At the r2SCAN+rVV10 level, P-3m1 HfTe2(0001) on I4/mmm Ba2SnO4(001) shows a shortest film–substrate distance of 3.30 angstrom and a potential step due to the interface dipole of 1.07 eV.

According to r2SCAN+rVV10, monoclinic Ni₃Sn₄(201̄) on top of monoclinic LuNbO₄(010) has a shortest film–substrate distance of 1.98 angstrom and a potential step due to the interface dipole of 0.44 eV.

At the r2SCAN+rVV10 level, α-Ti₃SiC₂(0001) on top of fluorite CaF₂(110) shows a shortest film–substrate distance of 2.10 angstrom.

According to r2SCAN+rVV10, β′-TaRu(110) on top of orthorhombic PtF₄(110) has a shortest film–substrate distance of 1.88 angstrom and a potential step due to the interface dipole of -3.93 eV.

At the r2SCAN+rVV10 level, Fm-3m ZrN(100) on Pnma NaMgF3(101) shows a shortest film–substrate distance of 2.29 angstrom and a potential step due to the interface dipole of 0.06 eV.

According to r2SCAN+rVV10, cubic FeCo(110) on top of rhombohedral BaTiO₃(112̄0) has a shortest film–substrate distance of 2.06 angstrom and a potential step due to the interface dipole of 1.42 eV.

At the r2SCAN+rVV10 level, P4/mmm MnIr(110) on Pm-3m KMgH3(110) shows a shortest film–substrate distance of 1.62 angstrom and a potential step due to the interface dipole of 1.48 eV.

At the r2SCAN+rVV10 level, TiSi₂(021) [Cmcm] on top of cubic SiGe(110) shows a shortest film–substrate distance of 2.30 angstrom and a potential step due to the interface dipole of 0.25 eV.

According to r2SCAN+rVV10, TiSi₂(001) [Fddd] on top of cubic Cs₂PbCl₆(111) has a shortest film–substrate distance of 2.32 angstrom and a potential step due to the interface dipole of -1.43 eV.

At the r2SCAN+rVV10 level, A15 Nb₃Te(100) on top of aragonite-type NdBO₃(100) shows a shortest film–substrate distance of 2.12 angstrom and a potential step due to the interface dipole of 0.93 eV.

At the r2SCAN+rVV10 level, cubic PtAl(111) on top of zircon-type ZrSiO₄(100) shows a shortest film–substrate distance of 1.83 angstrom and a potential step due to the interface dipole of 0.20 eV.

At the r2SCAN+rVV10 level, Pm-3m Pd3Sn(100) on I-4 Cu2ZnSnSe4(100) shows a shortest film–substrate distance of 2.44 angstrom and a potential step due to the interface dipole of 0.18 eV.